Calculated properties

Within r2SCAN, TbPtSb (F-43m) is found to have an elastic tensor component C11 of 179 GPa, an elastic tensor component C12 of 73.3 GPa and an elastic tensor component C44 of 52.5 GPa.

Within r2SCAN+U, Mn2TeO6 (Pbcm) is found to have a volume per atom of 10.8 Å^3/atom.

Within HSE06, In2SiS3 (P-1) is found to have a calculated Eg of 1.04 eV.

Within r2SCAN, Sr2MnRh3Ge4 (P-4m2) (remark: metallic, and in good metals electrons carry most of the heat) is found to have a bulk/shear modulus ratio of 3.20, a longitudinal wave speed cL of 4.35 km s⁻¹, a vt of 2.04 km s⁻¹, an average sound velocity of 2.30 km s⁻¹, a Debye temp. of 256 K and a theoretical minimum κL of 0.66 W/(m·K).

TiCu4Zn (Pmmm) was studied in r2SCAN, where its titanium 3d density of states at the Fermi energy per eV per titanium atom equals 1.45, its copper 3d density of states at the Fermi energy per eV per copper atom equals 0.10 and its zinc 3d density of states at the Fermi energy per eV per zinc atom equals 0.008.

Within r2SCAN, Pt2As (C2/m) is found to have a Fermi-level density of states g(EF) in the presence of SOC of 0.32 per eV per atom.

LiTlHfCl6 (P-31c) was studied in r2SCAN+rVV10, where its calculated Eg equals 3.62 eV.

Within r2SCAN, Sc2HfPt2 (P4/mbm) is found to have a L* of 80, an a* value of -3, a CIE 1976 b* coordinate of 10 and a CIELAB chroma C* of 11.